Formula; Symmetry; Case; Functional; Remark; Result
SnGeSiO6; P312; (0001)-plane biaxial strain: -1.5%; rigid-ion Morse (force field); -; "strain-induced change in total energy 7.758 meV per atom; ⟨σ∥⟩ (tension positive) -8.552 GPa"
Sn2GeSi; Pmm2; under uniaxial strain of -1.5% in the [010] direction; GFN1-xTB (tight binding); -; "strain-induced change in total energy 1.196 meV per atom; uniaxial stress (tension positive) -0.948 GPa"
alpha-zirconium; P63/mmc; sheared by +1.5% between the [11-20] and [0001] axes; PET-MAD-S 1.6 (machine-learned potential); -; "strain-induced change in total energy 0.475 meV per atom; τ 0.377 GPa"
Cd4SSe3; Pm; (001)-plane biaxial strain: -0.8%; PBEsol; -; "strain-induced change in total energy 0.778 meV per atom; ⟨σ∥⟩ (tension positive) -0.571 GPa"
cinnabar-type cadmium(II) telluride; -; under uniaxial strain of +1% in the [1-100] direction; PBEsol; -; "strain-induced change in total energy 0.328 meV per atom; uniaxial stress (tension positive) 0.428 GPa"
Sr2CuInO3S; P4/nmm; -0.8% biaxial strain in the (001) plane; r²SCAN; -; "strain-induced change in total energy 1.247 meV per atom; ⟨σ∥⟩ (tension positive) -1.551 GPa"
molybdenum dinitride; P63/mmc; under uniaxial strain of -2.4% in the [11-20] direction; PET-OMAD-S (machine-learned potential); -; "strain-induced change in total energy 6.915 meV per atom; uniaxial stress (tension positive) -10.11 GPa"
YInAl2N4; I-4; +1.5% biaxial strain in the (001) plane; r²SCAN; -; "strain-induced change in total energy 2.064 meV per atom; ⟨σ∥⟩ (tension positive) 1.631 GPa"
Sn2Si2CGe3; Amm2; under uniaxial strain of -3% in the [001] direction; PBEsol; -; "strain-induced change in total energy 3.944 meV per atom; uniaxial stress (tension positive) -1.981 GPa"
triclinic magnesium pyrovanadate; -; under uniaxial strain of -0.8% in the [100] direction; MACE-MPA-0 (machine-learned potential); -; "strain-induced change in total energy 0.251 meV per atom; uniaxial stress (tension positive) -0.776 GPa"
silver orthothiophosphate; P-43m; (111)-plane biaxial strain: +1%; r²SCAN; -; "strain-induced change in total energy 0.941 meV per atom; ⟨σ∥⟩ (tension positive) 0.694 GPa"
CaZrHf2O7; C2; (001)-plane biaxial strain: +1%; r²SCAN; -; "strain-induced change in total energy 1.837 meV per atom; ⟨σ∥⟩ (tension positive) 1.890 GPa"
Pb2SeTe; R-3m; (0001)-plane biaxial strain: +3%; r²SCAN; -; "strain-induced change in total energy 11.58 meV per atom; ⟨σ∥⟩ (tension positive) 1.878 GPa"
Mg3TaN3; Cmcm; (100)-plane biaxial strain: -2%; r2SCAN+SOC; -; "strain-induced change in total energy 4.359 meV per atom; ⟨σ∥⟩ (tension positive) -2.737 GPa"
CuAlSnSe4; I-4; (001) biaxial strain, ε∥ = +2%, ε⊥ = 0; LAK; -; "strain-induced change in total energy 4.704 meV per atom; ⟨σ∥⟩ (tension positive) 1.491 GPa"
Cs3PS3; R3m; +0.75% uniaxial strain along [1-100]; r²SCAN; -; "strain-induced change in total energy 0.087 meV per atom; uniaxial stress (tension positive) 0.105 GPa"
CaZn2P2; P-3m1; under uniaxial strain of +4.5% in the [11-20] direction; PBEsol; -; "strain-induced change in total energy 15.32 meV per atom; uniaxial stress (tension positive) 5.726 GPa"
beta-cristobalite silicon(IV) oxide; I-42d; ε = +3% along [100], all other strain components zero; mBEEF; -; "strain-induced change in total energy 4.231 meV per atom; uniaxial stress (tension positive) 3.228 GPa"
Ti3Sn; Pm-3m; (001)-plane biaxial strain: -1.6%; PET-OMat-S (machine-learned potential); -; "strain-induced change in total energy 0.822 meV per atom; ⟨σ∥⟩ (tension positive) -0.739 GPa"
thortveitite-type indium digermanate; -; sheared by +1.2% between the [100] and [010] axes; PBEsol; -; "strain-induced change in total energy 0.280 meV per atom; τ 0.575 GPa"
Sn2Si7C; R3m; (0001)-plane biaxial strain: -0.75%; GFN1-xTB (tight binding); -; "strain-induced change in total energy 1.349 meV per atom; ⟨σ∥⟩ (tension positive) -1.189 GPa"
IrPtSn4; P4/mmm; (001)-plane biaxial strain: +1.6%; SG4; doubtful; strain-induced change in total energy 6.320 meV per atom
Cu2HgZrSe2Te2; Fmm2; (100)-plane biaxial strain: +2%; r2SCAN+D3(BJ); -; "strain-induced change in total energy 5.447 meV per atom; ⟨σ∥⟩ (tension positive) 1.637 GPa"
rutile germanium oxide; -; under uniaxial strain of +1.6% in the [001] direction; r²SCAN; -; "strain-induced change in total energy 3.065 meV per atom; uniaxial stress (tension positive) 7.015 GPa"
Al4P3As; Amm2; -3% biaxial strain in the (010) plane; GFN1-xTB (tight binding); -; "strain-induced change in total energy 17.07 meV per atom; ⟨σ∥⟩ (tension positive) -4.329 GPa"
zinc-blende GaN; F-43m; -2.4% biaxial strain in the (001) plane, other dimensions held; rMS-RPBEl; -; "strain-induced change in total energy 19.84 meV per atom; ⟨σ∥⟩ (tension positive) -11.73 GPa"
AgAu2TeSe3I; Cm; under uniaxial strain of +1.5% in the [001] direction; r²SCAN; -; "strain-induced change in total energy 0.125 meV per atom; uniaxial stress (tension positive) 0.097 GPa"
wurtzite aluminium arsenide; P63mc; under uniaxial strain of -3.6% in the [0001] direction; PET-OMat-S (machine-learned potential); -; "strain-induced change in total energy 12.61 meV per atom; uniaxial stress (tension positive) -4.746 GPa"
wurtzite gallium monoarsenide; P63mc; sheared by +4.5% between the [0001] and [11-20] axes; r²SCAN; -; "strain-induced change in total energy 5.519 meV per atom; τ 1.724 GPa"
Ga4TeS3; P3m1; (0001)-plane biaxial strain: -1.5%; rVV10; -; "strain-induced change in total energy 3.873 meV per atom; ⟨σ∥⟩ (tension positive) -1.726 GPa"
Pb4SSe2Te; P4/mmm; (001)-plane biaxial strain: -0.5%; r²SCAN; -; "strain-induced change in total energy 0.650 meV per atom; ⟨σ∥⟩ (tension positive) -0.698 GPa"
KAuC2; P42/mmc; (001)-plane biaxial strain: -1.2%; PET-OMat-S (machine-learned potential); -; "strain-induced change in total energy 4.646 meV per atom; ⟨σ∥⟩ (tension positive) -2.385 GPa"